Hf4CuAu3Ge8 (space group I-42m) was studied in PET-OMat-S (machine-learned potential), where its lowest zone-centre optic mode frequency (negative when imaginary) equals 50.65 cm⁻¹.

Fe7Mo6 (space group R-3m) was studied in mBEEF, where its computed energy band gap equals 0.00 eV.

Within DFT-PBEsol, La4Au3Li (space group Pmm2) (in the unit cell of La4Au3Zn) is found to have a compression modulus of 57 GPa.

Mo4IrRhCu2 (space group P4/mmm) was studied in DFT-HSE06, where its DOS near E_F (about ±0.2 eV) equals 0.751 states/eV per atom.